Computed values

## SnPbSeTe [C2]
GGA-PBEsol results
ΔH$_{mix}$ relative to Pb$_{2}$SeTe (Pmm2) and Sn$_{2}$SeTe (Pmm2): 2.370 meV atom⁻¹